Calculated properties

Zr2Se3 (P21/m) / r2SCAN meta-GGA / ratio of bulk modulus to shear modulus: 1.69 / compressional wave velocity: 4.16 km/s / sound velocity vT (shear mode): 2.39 km/s / mean sound velocity vm: 2.66 km/s / Debye characteristic temperature: 274 K / glass limit of κ_lat: 0.60 W/m·K